r²SCAN on HSE06 geometries run on monoclinic zirconium oxide [P2_1/c], S_O defect, charge +1, spin 1/2, on the O site with 3 Zr at a mean 2.09 Å, about C1 symmetry, nucleus: Zr with 6 O at 2.07 to 2.20 Å and 1 S at 2.47 Å, 2.47 Å from the atom with the most spin (remark: this charge is never the stable one; the isotropic part is numerically unsure by about 3 MHz; the isotropic part lacks core polarization; in a test radical the isotropic part was over 25% off the all-electron value) finished: isotropic ⁹¹Zr HFCC = 10.3 MHz